First-principles data

formula  case  functional  remark  result
outward hopping of H atoms at the stepped (211) facet of Rh  θ_H = 1.4 nm⁻², IS: lowest subsurface minimum at depth ≤ 2.15 Å, FS: lowest on-surface minimum, tunneling factor omitted  RPBE + harmonic transition-state theory on rescaled rev-vdW-DF2 geometries and vibrations  the same calculation in rev-vdW-DF2 missed its lab check  log10 of the rate constant in s⁻¹ (200 °C) 11.6; log10 of the rate constant in s⁻¹ (300 °C) 11.8; log10 of the rate constant in s⁻¹ (400 °C) 12.0
amorphous AlF3  ligand transfer F* + B(CH3)3 → CH3* + BF(CH3)2, which hands CH3 to a top Al atom (originally bonded to 5 F), 1.39 nm² cell  r²SCAN+rVV10  this method missed its lab check on barriers; a higher saddle may lie on the way; one site of one small amorphous model  activation barrier (from the adsorbed state) 1.02 eV; transition-state energy (relative to the separated reactants) 0.38 eV; reverse barrier (from the adsorbed products) 0.47 eV; overall barrier (largest rise from any state to a later one, desorption included) 1.02 eV
amorphous SiO2 with 4.1 OH per nm²  etch step (*O)3Si(OH) + HF(g) + NH3(g) → (*O)2SiF(OH) + *OH + NH3(g) (HF breaking the Si-O back bond, with NH3 as the proton's relay), at a site where one Si atom starts bonded to O at 1.60, O at 1.63, O at 1.64, O at 1.64 Å, 1.45 nm² cell  RPBE//r²SCAN+rVV10  not checked against measurements; a proton is already shared or passed in the adsorbed state; one patch of a glass that a learned potential made; one site of one small amorphous model; the surface is metastable, as it has a lower form  co-adsorption energy of both molecules before reaction (negative if bound) -1.20 eV
2H-MoTe2  Zn at the Mo position (Zn_Mo), optimal growth conditions for doping, Zn at -1.07 eV and Mo at -0.92 eV on a chemical-potential scale where the pure elements are 0  r²SCAN+rVV10 with HSE06 band edges  not checked against measurements  formation energy with Fermi level at valence band top (charge +2) 2.73 eV; formation energy with Fermi level at valence band top (charge +1) 2.83 eV; formation energy with Fermi level at valence band top (charge -1) 3.83 eV; formation energy with Fermi level at valence band top (charge -2) 4.73 eV
NH3-mediated Si–O bond hydrolysis in Si(OH)F2–OSi(OH)3 (SiO2 cluster model) in water  extra explicit waters: 3, etchant: 1 M, mechanism: associative  ωB97M-V/SMD//B3LYP-D4  this method missed its lab check  Gibbs energy of the reactant complex relative to the separated reactants (25 °C) -13.6 kJ/mol; Gibbs energy of the first transition state relative to the separated reactants (Si-O forms and H transfer, 25 °C) 14.0 kJ/mol; Gibbs energy of the intermediate relative to the separated reactants (adduct, 25 °C) -32.3 kJ/mol; Gibbs energy of the second transition state relative to the separated reactants (Si-O breaks, 25 °C) 24.4 kJ/mol; Gibbs energy of the product complex relative to the separated reactants (25 °C) -2.2 kJ/mol
ferroelectric o-phase (Pca21) ZrO2 (001) layer between two grounded Ti-terminated TiN (111) contacts  8 cation planes thick, rock-salt TiN strained to fit the film, abrupt single-domain model, polarization counted from cubic fluorite, with 1/2 O added and 1/2 H added for each outermost cation at its top interface, polarized away from the top interface, planes counted from the interface that the polarization points away from  r²SCAN+rVV10  not checked against measurements  out-of-plane polar cation-anion offset in cation plane 7 0.23 Å
a shorted capacitor of polar (Pca21) Hf0.5Zr0.5O2 (001) between N-ended TiN(111) electrodes  10 cation planes thick, ordered alloy, rock-salt TiN strained to fit the film, abrupt single-domain model, polarization counted from cubic fluorite, planes counted from the interface that the polarization points away from  r²SCAN+rVV10  not checked against measurements; an electrode reconstructed  mean cation Bader charge in cation plane 7 2.67 e; mean cation Bader charge in cation plane 8 2.67 e; mean cation Bader charge in cation plane 9 2.67 e; mean cation Bader charge in cation plane 10 2.60 e
amorphous phase of In-Ga-Zn-O with 2:3:1 cation stoichiometry  O atom (bonded to 1 In and 2 Ga; 3.52 Å from the defect) at interstitial H (charge +1; as a hydroxyl; nearest metals Ga at 2.3 Å, Zn at 2.5 Å, In at 2.6 Å, Ga at 3.0 Å and In at 3.2 Å)  HSE06 on r²SCAN geometries  such values missed their lab check; a learned potential made the glass  quadrupole coupling C_Q of ¹⁷O 5.28 MHz
bare GaAs(110) surface  reaction InMe3 → InMe2* + Me* (dissociative adsorption), lateral cell area of 1.35 nm²  ωB97M-V//r²SCAN+rVV10  not checked against measurements  adsorption energy before reaction (negative if bound) -1.10 eV; reaction energy (from the separated reactants to the product) -1.85 eV
adsorbate-free Cu(111)  surface Cu atom (bonded to H and 9 Cu, and to Si of the adsorbate; level with the adsorbate-free surface's top heavy atom; one of 2 alike) beside intact adsorbed SiH2(NMe2)2, surface coverage 1.14 nm⁻²  PBEsol ΔSCF on r²SCAN+rVV10 geometries  its lab check passed, but had no case like this  core-level Cu 2p3/2 binding energy (from the Fermi level, calibrated to one measured line) 933.36 eV; core-level Cu 2p3/2 binding-energy shift (relative to the substrate's own line) 0.55 eV
aqueous species In(C6H4O2)3³⁻  distorted octahedral, singlet, ligand bound by 6 phenolic O; ligand, in any protonation state: catecholate  B3LYP-D4/C-PCM with no outer waters  -  bond length from In to the ligand's phenolic O 2.188 Å
O_i point defect near the interface of a-Al2O3 on a-InGaZnO4  depth 3.0 Å in a-InGaZnO4 from interface 2, coordination: 1 In + 1 O + 1 Zn (q = 0), 1 Al + 2 In + 1 Zn (q = -2)  HSE06 hybrid DFT  one site in one model; includes a wider rearrangement of the stack; not converged with the cell's size; its depth differs with its charge; this method missed its lab check  transition level above valence band of amorphous InGaZnO4 (0/-2) 1.46 eV; transition level below conduction band of amorphous InGaZnO4 (0/-2) 1.17 eV; transition level above valence band of amorphous Al2O3 (0/-2) 1.36 eV; transition level below conduction band of amorphous Al2O3 (0/-2) 4.08 eV
P on S's site in free-standing monolayer MoS2 (2H) under 2% biaxial compression  -  rev-vdW-DF2  not checked against measurements  formation energy when neutral (from black P and α-S) 2.05 eV
a-Nb2O5  reaction Nb-O + H2 → Nb-H + H-O of one molecule with one Nb-O bond, reaction at the bond whose TS lies lowest of those examined  rev-vdW-DF2 on r²SCAN+rVV10 geometries  barely checked against measurements; a learned potential made the glass; probably about 0.2 eV too low, to judge by coupled cluster on molecules; the search is unsure in glasses with a metal; reducing the cations instead may be far more favourable; the attacked bond doesn't fully break  activation barrier (from the molecule's lowest state beside the bond) 0.63 eV
amorphous In-Ga mixed oxide with a molar In-to-Ga ratio of 2:1  In atom (bonded to 6 O; to 5 O without the defect; 2.07 Å from the defect) at an O vacancy (charge +2; the missing O was bonded to 3 In and 1 Ga; nearest metals Ga at 1.8 Å, In at 2.1 Å, In at 2.1 Å, In at 2.6 Å and Ga at 3.8 Å)  HSE06 on r²SCAN geometries  such values missed their lab check, which had only other elements; a learned potential made the glass; includes a lasting rearrangement of the glass  quadrupole coupling C_Q of ¹¹⁵In -182 MHz
OH-terminated α-Al2O3(0001) with 15.3 bridging OH nm⁻²  band of the bend of OH bonded to two Al (the higher in wavenumber of 2 such; one mode per cell) at the reacting site after the step O-H* + Ru(EtCp)2 → O-Ru(EtCp)* + EtCpH, A_cell = 1.4 nm²  rev-vdW-DF2  not checked against measurements; the product may have lower forms; less sure, as it couples to atoms that were held  infrared intensity (per cell, field normal to the surface) 2.6 km/mol
O vacancy plus added H and F near the interface between amorphous HfO2 and the amorphous SiO2 beneath it  0.3 angstroms inside the HfO2 (amorphous) from interface 1  HSE06 hybrid DFT  one site in one model; this method missed its lab check  transition level above valence band of amorphous HfO2 (+2/0) 2.96 eV
amorphous Ga-Zn mixed oxide with a molar Ga-to-Zn ratio of 1:5  O atom (bonded to 4 Zn at 1.86 to 2.16 Å), non-defective cell, melt-quench realization 5  r²SCAN with semicore states  such values missed their lab check; a learned potential made the glass  quadrupole coupling C_Q of ¹⁷O 3.20 MHz
amorphous In-Zn mixed oxide with a molar In-to-Zn ratio of 1:3  O atom (bonded to 3 In and 1 Zn at 2.10 to 2.20 Å), non-defective cell, melt-quench realization 6  LAK on r²SCAN geometries  such values missed their lab check; a learned potential made the glass  quadrupole coupling C_Q of ¹⁷O 2.29 MHz
amorphous In-Zn mixed oxide with a molar In-to-Zn ratio of 5:1  In atom (bonded to 5 O; 3.44 Å from the defect) at an O vacancy holding one H (charge -1; as H on metal; the missing O was bonded to 3 In; nearest metals In at 1.8 Å, In at 2.1 Å, In at 2.4 Å, In at 3.4 Å and In at 3.6 Å)  r2SCAN meta-GGA  not checked against measurements; a learned potential made the glass; it may ionize in a larger cell; metals trap two of the electrons, and in HSE06 such forms are almost never as stable as charge +1; without the cell's charged background, about 0.2 eV higher per unit of positive charge; with the core hole its sign may differ  initial-state In 1s binding-energy shift (relative to its element's mean in the defect-free film) 0.41 eV; initial-state In 1s binding-energy shift (relative to the same atom without the defect) 0.00 eV
V_O defect in amorphous In-Sc oxide, In/Sc = 5/1  site average, E_F at the conduction-band edge, referenced to ½O2  r2SCAN meta-GGA  a learned potential made the glass; not checked against measurements  formation energy (charge +2) 2.67 eV
reaction Ti(C6H6)2* → Ti(C6H6)* + C6H6* on Si-terminated C54-TiSi2(111) precovered with 13.2 H per nm²  lateral cell area: 1.82 nm²  optB88-vdW//rev-vdW-DF2  the same calculation in rev-vdW-DF2 missed its lab check on clean surfaces' barriers; the layer has a lower arrangement that the search missed; the surface itself rearranges; counts from the reactant's rearranged layer; the search may have missed a lower arrangement of the layer; may include a further rebuilding of the surface; DFT didn't follow the whole path; the saddle is mainly another motion than the bond's breaking; it binds differently on the clean surface; the clean surface's value is doubtful  energy of the transition state less that on the clean surface, both relative to the gas 0.09 eV
bilayer of GaSe-type GaInSe2 (Se-In-Ga-Se from the bottom) on ZrSe2 sliding from AbC AccA to AbC BaaB stacking  registry given bottom first, anions in caps, strained to a shared lattice constant a  r²SCAN+rVV10  not checked against measurements  interlayer binding energy (in AbC AccA stacking) 16.27 meV/Å²; sliding barrier (out of AbC AccA stacking) 21.59 meV per unit cell; sliding barrier per area (out of AbC AccA stacking) 1.698 meV/Å²; sliding barrier (out of AbC BaaB stacking) 6.96 meV per unit cell
single Ir adatom at an A step (with a square microfacet) of Pd(111)  -  DFT (PBEsol)  the adatom is metastable, as it's lower once it enters or rearranges the surface; functionals disagree on its spin  distance to the nearest Pd atom (at the step's foot) 2.49 Å; Bader charge (at the step's foot) -0.01 e; magnitude of its Hirshfeld spin moment (at the step's foot) 0.45 μB
AlN(11-20) slab, otherwise clean  reaction H2O(g) + H* → OH* + H2(g) (exchange with a surface group; the molecule's H atom bonds to the surface group's H atom, and the rest of the molecule stays on the surface) at a surface Al atom, lateral cell size 1.07 nm²  transition-state theory on HSE06-D3(BJ)//r²SCAN+rVV10  not checked against measurements; a lower path may exist; the saddle may be that of another motion  log10 of the rate constant of crossing the barrier in s⁻¹ (from the adsorbed state, 1100 °C) 10.6; log10 of the rate constant of crossing the barrier in s⁻¹ (from the adsorbed state, 1350 °C) 11.4; log10 of the rate constant of crossing the barrier in s⁻¹ (from the adsorbed state, 1600 °C) 12.1
bare Nb(110)  ordered monolayer of the carboxylic acid C9H18O2 (R-COOH → RCOO* + ½ H2, R = octyl), 5.21 molecules per nm², 2 per cell  rev-vdW-DF2  this kind of calculation missed its lab check; such changes were mostly too negative; a carboxylate has bent over, and binds through its carbon too  change in work function on coating -1.18 eV
bare Ag(111) substrate  ordered monolayer of the phosphonic acid C6H7O3P (R-PO(OH)2 → RPO3* + H2, R = phenyl)  BEEF-vdW on rev-vdW-DF2 geometries  not checked against measurements; a small difference, which magnifies errors  reaction energy per added molecule (on going from 3.47 to 3.97 per nm², negative if favourable) 3.7 eV; reaction energy per added molecule (on going from 3.97 to 4.63 per nm², negative if favourable) 1.1 eV
the reaction Ru(EtCp)(dmpd)* → Ru(cyclo[C(CH2CH3)CCHCHCH])(dmpd)* + H* on Ru(10-15) precovered with 5.9 CO per nm²  1.69 nm² cell, dmpd: 2,4-dimethylpentadienyl  r²SCAN+rVV10//rev-vdW-DF2  the same calculation in rev-vdW-DF2 missed its lab check on clean surfaces' barriers; the barrier may be too high, as the path starts above the reactants' lowest state; any barrier to entering the layer is left out  energy of the transition state relative to the gas-phase reactant -2.84 eV
Al(N(CH3)2)2(acac)(ads) on RuAl(110) (Al/Ru termination)  acac: acetylacetonate  optB88-vdW//rev-vdW-DF2  the same calculation in rev-vdW-DF2 missed its lab check  adsorption energy (negative if bound) -2.88 eV; formation energy (against Al(s), CH4(g), H2O(g), NH3(g) and H2(g)) 3.45 eV
AlH(CH3)2* → AlH(CH3)* + CH3* on hfac-precovered (2.2 nm⁻²) Al-terminated θ-CuAl2(001)  1.83 nm² cell, hfac: hexafluoroacetylacetonate  rev-vdW-DF2  this method missed its lab check on clean surfaces' barriers; counts from the reactant's rearranged layer; the search may have missed a lower arrangement of the layer  energy of the transition state relative to the gas-phase reactant -1.17 eV
Cu_2 on F-terminated TiN(111), F filling every site of the next N layer  most stable structure located, not reacted with the substrate  RPBE  the same calculation in r2SCAN+rVV10 missed its lab check; the intact adatom is only metastable; an idealized termination  binding energy per atom against isolated adatoms (positive if bound) 1.03 eV; energy to detach one atom as an isolated adatom 2.07 eV
Zr(NMe2)4 adsorbed on bare β-Si3N4(0001)  non-dissociative adsorption, θ = 0.67 nm⁻²  r²SCAN+rVV10  partly dissociated, with a bond stretched by over 18%; the surface is metastable, as it has a lower form  net Bader charge on the adsorbate -0.30 e; vacuum level shift on adsorption -1.39 eV